formula  space group  system  theory  result
MnFe2B  I-4  (100) surface, 8.3 Å film  DFT-HSE06  computed band gap 0.00 eV
Th2NBiO  I-4m2  P substituting for N, 1 in 5  TASK  computed widest band gap in the vicinity of the Fermi level 1.124 eV; computed E_LUMO − E_HOMO 1.124 eV